Within HISS, trigonal S7 Sn4 Te1 [P3m1] (under biaxial strain of +1.5% in the (0001) plane) is found to have a mean electron effective mass of 0.44 m_e. monoclinic As4 Be1 Ge1 Si1 Zn1 [C2] (C2 site ordering) was studied in PBEsol (remark: doubtful), where its mean electron effective mass equals 0.36 m_e. Within LDA, monoclinic C3H3ClN2O3 [P21/m] is found to have a mean electron effective mass of 4.68 m_e. pyrite platinum pernitride (under biaxial strain of +0.8% in the (001) plane) was studied in HSE06, where its mean electron effective mass equals 0.61 m_e. When unstrained SiC (alpha, wurtzite, P63mc) is measured, the electron mass is 0.6 m_e (300 K). trigonal silicon carbide [P3m1] (uniaxial strain ε = -2% along [1-100]) was studied in PBEsol+D3(BJ), where its mean electron effective mass equals 0.35 m_e. orthorhombic magnesium orthotitanate [Imma] (under biaxial strain of -0.8% in the (010) plane) was studied in PBEsol, where its mean electron effective mass equals 1.64 m_e. In the lab, unstrained In2O3 (Ia-3) shows an electron mass of 0.3 m_e (crystalline). Within PBEsol, In2O3 [C2/m] (-1.5% biaxial strain in the (001) plane) is found to have a mean electron effective mass of 0.13 m_e. Within revTPSS, monoclinic O9 Pb3 Sn1 Ti2 [Cm] (uniaxial strain ε = -4.5% along [001]) is found to have a mean electron effective mass of 1.38 m_e. monoclinic Ga2 N4 Sn1 Zn1 [Pm] was studied in PBEsol (remark: doubtful: the gap is so narrow that the bands may be inverted), where its mean electron effective mass equals 0.07 m_e. orthorhombic carbon tetrafluoride [Cmc21] (at 1 GPa) was studied in r2SCAN+D3(BJ), where its mean electron effective mass equals 0.66 m_e. Within PBEsol, cubic F6 Ge1 Na1 Tl1 [F-43m] (remark: doubtful) is found to have a mean electron effective mass of 1.15 m_e. tetragonal Ag1 Nb1 O4 Rb2 [I-42m] was studied in HSE06, where its mean electron effective mass equals 0.59 m_e.